Simulation summary

compound, space group, case, theory, remark, "calculated direct gap E_g,dir [eV]"
cubic rubidium hexaiodostannate(IV), -, "(001) biaxial strain, ε = +1.2%", HSE06, -, 0.912
YLuAl2O6, "P-3m1, trigonal", "(0001) biaxial strain, ε = -1%", LAK, -, 4.991
AuScO2, "P63/mmc, hexagonal", "under biaxial strain of +3% in the (0001) plane, other dimensions fixed", HSE06, "doubtful: the step to a band edge, which was taken from another method's bands, may not hold here", 3.351
SnSiO4, "P63mc, hexagonal", -, PBE0+D3(BJ)-ATM, -, 5.695
HfTiSi4N8, Pm, -, HSE06, -, 3.493
Ga4Se3S, -, "sheet, +0.5% biaxial strain in its plane", SCAN, -, 2.584
Al2SbP, "P-4m2, tetragonal", lattice fixed to that of Al2SbAs, RPBE+D3, -, 0.679
PI3, R-3, -, GLLB-SC, -, 3.349